* TaCoSi (space group Pnma): r²SCAN+rVV10 elastic shear modulus 154 GPa, elastic modulus (E) 385 GPa
* Bi2CoFeO6 (space group R3, rhombohedral): r2SCAN meta-GGA elastic shear modulus 61 GPa, elastic modulus (E) 158 GPa
* Zr6Ti12O (space group R-3m, rhombohedral): r2SCAN meta-GGA elastic shear modulus 44 GPa, elastic modulus (E) 116 GPa
* TiTaN (space group P4/nmm, tetragonal): DFT (PBEsol) elastic shear modulus 98 GPa, elastic modulus (E) 259 GPa
* La3B2N4 (space group Immm, orthorhombic): r2SCAN meta-GGA elastic shear modulus 78.6 GPa, elastic modulus (E) 199 GPa
* Cu3SbSe3 (space group P2_12_12_1, orthorhombic): r²SCAN+rVV10 elastic shear modulus 17 GPa, elastic modulus (E) 46 GPa
* ZrPt2Cu (space group Pmmn, orthorhombic): r2SCAN meta-GGA elastic shear modulus 71 GPa, elastic modulus (E) 190 GPa
* YB (space group R-3m): r²SCAN+D4 elastic shear modulus 31 GPa, elastic modulus (E) 82 GPa
* Co3Be2B (space group Cmmm, orthorhombic): r2SCAN meta-GGA elastic shear modulus 156 GPa, elastic modulus (E) 388 GPa
* Nd3PS3 (space group R3c), no spin: r2SCAN meta-GGA elastic shear modulus 45.9 GPa, elastic modulus (E) 115 GPa
* ScHfRuRh (space group F-43m, cubic): r2SCAN meta-GGA elastic shear modulus 83.8 GPa, elastic modulus (E) 217 GPa
* BaBS3 (space group P21/c): r2SCAN meta-GGA elastic shear modulus 8 GPa, elastic modulus (E) 22 GPa